Rh Σ5 (001) twist GB (fcc) with Ti, area per solute atom of 0.72 nm²; RPBE (remark: the same calculation in r2SCAN missed its lab check); energy change on moving the solute from a substitutional site in bulk Rh to the most stable segregation site: -0.14 eV